Calculated properties

At the HSE06 level, HfO$_{4}$Sn [P2$_{1}$/c, monoclinic] shows a calculated E$_{g}$ (direct) of 4.383 eV.
According to SCAN0, Pb$_{3}$SeTe$_{5}$Zn$_{3}$ [Cm, monoclinic] has a calculated E$_{g}$ (direct) of 1.740 eV.
According to HISS, AgAu$_{2}$NaSe$_{2}$ [C2/m, monoclinic] has a calculated E$_{g}$ (direct) of 2.828 eV.
According to HSE06, CdSe [R3m, rhombohedral] (at the lattice parameters of CdS) has a calculated E$_{g}$ (direct) of 1.887 eV. In the lab, unstrained CdSe (hexagonal, P63mc) shows a band gap of 1.74 eV.